compound & system & method & remark & average bond length around F [angstrom] & F offset from the regular lattice position [angstrom] & average nearest-neighbor distance of the replaced atom in the undoped crystal [angstrom] \\
\hline
cubic SrTiO$_3$ (Pm-3m) with F at 4.17% of the O positions and a dopant density of 2.1 × 10²¹ /cm³ & periodic array of neutral dopants, at the undoped r2SCAN lattice, site symmetry 4/mmm & r²SCAN & not checked against measurements; forms that distort the whole host were lower & 2.052 & 0.00 & 1.953 \\